Computed values

Compound  Method  Remark  Result
Fm-3m LiF(100) covered by P6<sub>3</sub>mc BeO(11-20)  r2SCAN+rVV10 with HSE06 band edges  -  valence band lineup (film measured from the substrate) 1.78 eV; conduction band lineup (film measured from the substrate) -0.472 eV
Fm-3m Pt(110) on P21/c PrCuS2(001), fit 2  r2SCAN+rVV10  -  minimum interfacial distance 2.25 angstrom; interfacial dipole energy 0.620 eV
Fm-3m CaF<sub>2</sub>(110) covered by Fm-3m LiF(100), coincidence cell 2  r2SCAN+rVV10 with HSE06 band edges  -  valence band lineup (film measured from the substrate) -0.0547 eV; conduction band lineup (film measured from the substrate) 2.30 eV
TiCl<sub>2</sub> bilayer  r2SCAN+rVV10  this method failed a lab check: normal stiffness  perpendicular interlayer spring constant per unit area (k<sub>⊥</sub>) 45.7 GPa/nm
P6<sub>3</sub>/mmc Hf(0001)/Pm-3m TmTl(110), coincidence cell 4  r2SCAN+rVV10  -  separation work 2.75 J/m2; minimum interfacial distance 2.92 angstrom; contact potential V<sub>c</sub> 0.885 eV
Cmcm ZrSi2(001) on C2/c Nb2O5(100)  r2SCAN+rVV10  -  minimum interfacial distance 1.71 angstrom; interfacial dipole energy -0.650 eV
film of Fm-3m Al(100) on F-43m AlSb(100), coincidence cell 2  r2SCAN+rVV10 with HSE06 band edges  this method failed a lab check: a barrier's change between two metals on one substrate  Schottky barrier to the conduction band 1.10 eV; Schottky barrier to the valence band 0.457 eV
Fm-3m LaSb(100)/P6<sub>3</sub>/mmc Ti<sub>2</sub>AlN(10-10)  r2SCAN+rVV10  -  separation work 1.11 J/m2; minimum interfacial distance 2.71 angstrom; contact potential V<sub>c</sub> -0.279 eV
Fm-3m KCl(100) on I-42d ZnSnSb2(110), fit 3  r2SCAN+rVV10 with HSE06 band edges  -  valence band lineup (film measured from the substrate) -3.57 eV; conduction band lineup (film measured from the substrate) 2.66 eV
film of Fm-3m Pt(110) on P-4m2 Ga<sub>2</sub>AsP(100) [zincblende (110)]  r2SCAN+rVV10 with HSE06 band edges  this method failed a lab check: a barrier's change between two metals on one substrate  Schottky barrier to the conduction band 0.924 eV; Schottky barrier to the valence band 0.836 eV
Pnma NaMgF3(010) on Cm AlGa3N4(010) [wurtzite (11-20)]  r2SCAN+rVV10  -  separation work 1.67 J/m2; minimum interfacial distance 1.85 angstrom; interfacial dipole energy -1.10 eV
In<sub>0.125</sub>Ga<sub>0.875</sub>As<sub>0.8125</sub>P<sub>0.1875</sub>/In<sub>x</sub>Al<sub>1−x</sub>P (x = 0.0625) heterostructure, coherently strained to (001)-oriented GaAs  HSE06+SOC  -  conduction band lineup (second layer measured from the first layer) -0.200 eV; valence band lineup (first layer measured from the second layer) 0.817 eV; calculated E<sub>g</sub>(first layer) 1.30 eV; calculated E<sub>g</sub>(second layer) 1.92 eV